Calculated properties

r2SCAN predicts that TaWCN [Pmm2] has a volume of 10.6 Å³/atom.
r2SCAN+U predicts that sodium dititanate [Fdd2] has a mass density of 2.57 g/cm3. In experiments on Na2Ti2O5 (orthorhombic), the density is 3.42 g/cm³.